First-principles data

* (101)-oriented α-cristobalite SiO$_2$ with 4.9 single surface silanol groups per square nanometer, etch step (*NH)Si(CH3)3 + HCl(g) → *NH2 + SiCl(CH3)3(g) (HCl breaking the last Si-N back bond), cell area 1.63 nm²: HSE06-D3(BJ)//r²SCAN+rVV10 (remark: r2SCAN+rVV10 missed its lab check on barriers; a higher saddle may lie on the way; the saddle covers only a later part of the step) E(TS) − E(adsorbed reactants) 1.14 eV, energy of the transition state with respect to the infinitely separated reactants 0.20 eV
* hexagonal BN, nearest-neighbor C$_\text{B}$–N$_\text{B}$ pair, at the measured lattice, charge -1, C1 symmetry, local vibrational mode: the only one, mainly a stretch of N-C: GGA-PBEsol (remark: the structure may be metastable in r2SCAN; may lie within the host's longitudinal optical band) harmonic frequency 1553 cm-1
* NH-terminated TiN(111) (1 ML of NH on the sites of the next N layer), Zr atom (in Cl3Zr; bonded to 3 Cl, and to 3 N of the surface) of the adsorbed product of the step N-H* + ZrCl4 → N-ZrCl3* + HCl, areal coverage of 1.08 per square nanometer: r²SCAN ΔSCF on r²SCAN+rVV10 geometries (remark: its lab check passed, but had no case like this; an idealized termination; its calibration, in a metal, may not carry over; the product may have lower forms; less sure for a transition metal in a compound) Zr 3d5/2 core-level binding energy relative to E$_F$ (calibrated against one experimental peak) 181.15 eV
* amorphous In-Ga-Zn-O (In:Ga:Zn = 5:1:6), Zn atom (bonded to 5 O; to 4 O without the defect; 2.68 Å from the defect) at interstitial H (charge -1; as a hydroxyl; nearest metals In at 2.7 Å, Zn at 2.7 Å, Ga at 2.8 Å, Zn at 2.8 Å and Zn at 3.3 Å): r²SCAN (remark: such values missed their lab check; a learned potential made the glass; it may ionize in a larger cell; metals trap two of the electrons, and in HSE06 such forms are almost never as stable as charge +1) ⁶⁷Zn NQCC (C_Q) -14.2 MHz, electric field gradient asymmetry parameter 0.65